DFT results

BaMoN$_2$ in P4/nmm (spin-paired calculation) was studied in DFT (r2SCAN), where its volume equals 16.4 Å³/atom. Within DFT (r2SCAN), HfTaB$_2$ in Pmmn (spin-paired calculation) is found to have a volume of 12.0 Å³/atom. Within r2SCANh, ZnTeO4 in P2/c is found to have a volume of 11.1 Å³/atom. Within DFT (r2SCAN), a (21-30)-oriented surface of C14 HfAl$_2$ in P6$_3$/mmc is found to have a surface energy of 1.83 J/m2.